Calculated properties

r2SCAN meta-GGA gives an H atom (nearest O at 0.967 and 2.61 Å; its O has Zn at 1.95 Å (which has 3 O), Zn at 2.07 Å (4 O), In at 2.58 Å (5 O)) at an O vacancy holding two H (charge +1; as one H on metal and a hydroxyl; the missing O was bonded to 1 In, 1 Ga and 1 Zn; nearest metals Ga at 1.7 Å, Zn at 2.0 Å, Zn at 2.9 Å, In at 3.0 Å and In at 3.6 Å) in reduced-density amorphous InGaZnO4 (ρ = 5.24 g cm⁻³) (remark: a learned potential made the glass) a s contribution to the local spin moment in the PAW sphere of 0.000 electrons.